crystal	space group	system	method	remark	result
first transition state (TS1) for breaking the Si-N bond of the Si3N4 model cluster Si(NH$_2$)F$_2$-NHSiH$_3$ with H$_2$F$_3$⁻(aq)	-	3 further explicit waters, etchant at 1 mol/L, associative path; at this point: Si-F forms and H transfer	B3LYP-D4/C-PCM	-	distance between the central Si and the leaving N 1.696 Å; imaginary-mode frequency ν$_i$ (magnitude) 144 1/cm; Si-F distance (forming bond) 2.471 Å; angle between the incoming and leaving groups at the reaction center 82 deg
h-BN	-	carbon substituting for boron paired with a boron-site vacancy, at the measured lattice, charge -1, spin 1/2, about Cs symmetry, nucleus: B with 3 N at 1.38 to 1.47 Å, 2.86 Å from the atom with the most spin	PBEsol on HSE06 geometries	-	¹¹B Fermi contact term A$_{iso}$ -4.43 MHz; dipolar hyperfine coupling T of ¹¹B (A∥ = a$_{iso}$ + 2T) 3.10 MHz; nuclear quadrupole coupling constant of ¹¹B 3.34 MHz; ∫(ρ↑ − ρ↓) dV over the atom's Voronoi cell 0.000 electrons
amorphous In-Ga-O with In:Ga = 1:2	-	In atom (bonded to 6 O; 2.95 Å from the defect) at interstitial H (charge +1; as a hydroxyl; nearest metals Ga at 2.3 Å, In at 2.4 Å, In at 2.6 Å, Ga at 2.7 Å and In at 2.9 Å)	LAK on r2SCAN geometries	such values missed their lab check, which had only other elements; a learned potential made the glass	C_Q(¹¹⁵In) 212 MHz
β-Si$_3$N$_4$	P6$_3$/m	hafnium substituting for silicon paired with a nitrogen-site vacancy, on the N site with 3 Si neighbours at a mean 1.74 Å, net spin 1 μB at charge -2 and 0 μB at charge -3	r2SCAN	such barriers missed their lab check, and real ones can be far lower	electron capture barrier E$_b$ (classical, CCD, initial charge state q = -2) 0.13 eV; ΔE$_b$ for e⁻ capture (Marcus), initial charge state -2 0.14 eV